Y2PdCu [P21/m] | r2SCAN meta-GGA | per-atom electron population of the occupied Y(4d) states: 2.0 | yttrium 4d band centre (filled states only, Fermi level at zero): -2.04 eV | per-atom electron population of the occupied Pd(4d) states: 9.3 | palladium 4d band centre (filled states only, Fermi level at zero): -3.58 eV | per-atom electron population of the occupied Cu(3d) states: 9.7 | copper 3d band centre (filled states only, Fermi level at zero): -3.26 eV
Bi1 Mn2 O6 Sc1 [No. 146] | r2SCAN+U | spin contribution to the total magnetic moment with SOC: 8.00 μB per formula unit
Ir1 Ni1 Sb6 [No. 12] | r2SCAN+rVV10 | per-atom electron population of the occupied Sb(5p) states: 3.3 | antimony 5p band centre (filled states only, Fermi level at zero): -3.80 eV
Ba1 Ga1 O1 Sr2 [No. 123] | r2SCAN+rVV10 | ρλ product along the least favorable axis: 65.9 ×10⁻¹⁶ Ω m²
Cr1 La2 Mg1 O6 [No. 12] | r2SCAN+U | maximum spin moment within an atomic sphere: 1.65 μB
Ca1 S4 Ti2 [No. 2] | r2SCAN meta-GGA | nearest-neighbour bond length d(Ti–S): 2.42 Å | nearest-neighbour bond length d(Ca–S): 2.75 Å
Ca1 Ir1 N1 P1 [No. 129], 193Ir Mössbauer spectrum | r2SCAN meta-GGA | chemical isomer shift of Ir relative to iridium metal: -0.47 mm/s
Na3 O11 P3 Th1 [No. 2] | r2SCAN meta-GGA | average Bader volume of Na: 9.1 Å3 | average Bader volume of Th: 16.7 Å3 | average Bader volume of P: 2.8 Å3 | average Bader volume of O: 15.9 Å3
LaYGe [I4/mmm] | r2SCAN meta-GGA | ρλ product along the least favorable axis: 116 ×10⁻¹⁶ Ω m² | spin polarisation of the current: 46 %
Ba6 F3 N2 O1 [No. 12] | r2SCAN meta-GGA | per-atom electron population of the occupied Ba(5p) states: 5.9 | barium 5p band centre (filled states only, Fermi level at zero): -14.22 eV | per-atom electron population of the occupied O(2p) states: 5.3 | oxygen 2p band centre (filled states only, Fermi level at zero): -4.04 eV | per-atom electron population of the occupied N(2p) states: 4.7 | nitrogen 2p band centre (filled states only, Fermi level at zero): -2.13 eV
As1 Br4 Ca8 P3 [No. 166] | HSE06 hybrid DFT | computed band gap in the presence of spin-orbit coupling: 2.18 eV
Ag2 Br1 Cl4 [No. 12] | r2SCAN+rVV10 | nearest-neighbour bond length d(Br–Cl): 2.34 Å | nearest-neighbour bond length d(Ag–Cl): 2.38 Å
B4 Fe4 Sc1 [No. 86] | r2SCAN meta-GGA | volume per atom: 10.1 Å³ per atom
Br6 Ca1 Rb4 [No. 167] | r2SCAN+rVV10 | average Bader volume of Rb: 28.7 Å3 | average Bader volume of Ca: 13.5 Å3 | average Bader volume of Br: 43.1 Å3
VW [Imma] | r2SCAN meta-GGA | volume per atom: 14.5 Å³ per atom
Li4SrP2 [R-3m] | r2SCAN shifted to the HSE06 gap | refractive index perpendicular to the c axis at 589 nm: 2.85 | n (E ∥ c, λ = 589 nm): 3.12